DFT results

At the PBEsol level, Ru₃Ir₂NiAl₂(1 1 0) surface (P4/mmm, tetragonal) (7.7 Å film) shows a workfunction of 5.1 eV. According to PBEsol+SOC, LiMgPdSn-type TiFeCoSn(1 1 0) surface (4.2 Å film) (remark: doubtful) has a workfunction of 4.3 eV. According to PBEsol, Sc₂AlN₃(1 0 0) surface (P2₁/m, monoclinic) (10.6 Å film) has a workfunction of 3.6 eV. At the v2-sregTM level, a (100) film of Hf₂In₅ (about 10 Å thick) shows a workfunction of 3.9 eV. At the PBEsol level, HfZrPd₄In₂(112̄0) surface (P6̄m2, hexagonal) (6.7 Å film) shows a workfunction of 4.5 eV. According to LDA, ZrTiAs₂(112̄0) surface (P3̄m1, trigonal) (7.4 Å film) has a workfunction of 4.4 eV. According to MS-PBEl, MgLaCuZn(1 1 0) surface (F4̄3m, cubic) (4.9 Å film) has a workfunction of 2.7 eV. According to HSEsol, Mg₅AgIn₄(1 1 0) surface (P4/mmm, tetragonal) (4.6 Å film) has a workfunction of 3.9 eV. At the r²SCAN+SOC level, BaRuP(1 0 1) surface (P4/nmm, tetragonal) (14.9 Å film) shows a workfunction of 3.1 eV. At the OFR2 level, MoRuGe₄(1 0 0) surface (P2₁/m, monoclinic) (6.3 Å film) shows a workfunction of 4.6 eV. At the PBEsol level, CdSn₄Se₅(1 1 0) surface (I4/mmm, tetragonal) (11.8 Å film) (remark: doubtful) shows a workfunction of 4.0 eV. According to r²SCAN, Co₂PtTe₆(101̄0) surface (P3̄1m, trigonal) (11.6 Å film) has a workfunction of 5.0 eV.